Calculated properties

Within r2SCAN, a free-standing 0.63 nm diameter [0001] nanowire of Pd2Al3 in P-3m1 (10 atoms per repeat, as Al6Pd4) is found to have a broken-bond fraction of the ideal bulk-truncated structure (bulk bonds ≤ 3.08 Å) of 43 % and a proportion of under-coordinated atoms in the unrelaxed, as-cut geometry of 100 %.

An isolated [010] nanowire with a diameter of 0.81 nm, made of Ni2Si in Pnma (wire stoichiometry Ni12Si6, 18 atoms in the 1D unit cell) was studied in r2SCAN, where its broken-bond fraction of the ideal bulk-truncated structure (bulk bonds ≤ 2.78 Å) equals 31 % and its proportion of under-coordinated atoms in the unrelaxed, as-cut geometry equals 83 %.

Within r2SCAN, an isolated [0001] nanowire with a diameter of 1.22 nm, made of Al3Cu2 in P-3m1 (wire stoichiometry Al24Cu16, 40 atoms in the 1D unit cell) is found to have a broken-bond fraction of the ideal bulk-truncated structure (bulk bonds ≤ 3 Å) of 20 % and a proportion of under-coordinated atoms in the unrelaxed, as-cut geometry of 60 %.

A free-standing 1.21 nm diameter [110] nanowire of Ru2Al3 in I4/mmm (37 atoms per repeat, as Al22Ru15) was studied in r2SCAN, where its broken-bond fraction of the ideal bulk-truncated structure (bulk bonds ≤ 3.18 Å) equals 22 % and its proportion of under-coordinated atoms in the unrelaxed, as-cut geometry equals 68 %.